{"formula": "a-InGaZnO (In:Ga:Zn = 2:1:2)", "case": "In atom (with a share of the trapped electrons; neighbours O at 2.11, 2.14, 2.18, 2.22 and 2.43 Å; nearest metal In at 2.79 Å; 3.56 Å from the defect) at an O vacancy holding one H (charge -1; as H on metal; the missing O was bonded to 1 In, 1 Ga and 1 Zn; nearest metals Ga at 1.9 Å, Zn at 1.9 Å, In at 2.2 Å, In at 3.5 Å and Ga at 3.5 Å)", "xc": "HSE06 ΔSCF on r2SCAN geometries", "remark": "not checked against measurements; a learned potential made the glass; it may ionize in a larger cell; metals trap two of the electrons, and in HSE06 such forms are almost never as stable as charge +1; without the cell's charged background, about 0.2 eV higher per unit of positive charge", "In 3d core-level shift (CLS) from the mean In binding energy in the pristine film [eV]": -0.68}
{"formula": "abstraction reaction PtCl2(CO)2 + H → PtCl(CO)2 + HCl in the gas phase", "xc": "transition-state theory with Eckart tunneling on ωB97M-V//ωB97X-D3(BJ)", "remark": "not checked against measurements; in ωB97M-V at 300 °C it's limited by collisions, so only an upper bound; overstated, as the saddle lies below the reactants; strong spin-orbit coupling is left out", "base-10 logarithm of the high-pressure-limit probability of reaction per collision at 100 °C": 0.0, "base-10 logarithm of the high-pressure-limit probability of reaction per collision at 200 °C": 0.0, "base-10 logarithm of the high-pressure-limit probability of reaction per collision at 300 °C": 0.0, "base-10 logarithm of the high-pressure-limit probability of reaction per collision at 400 °C": 0.0}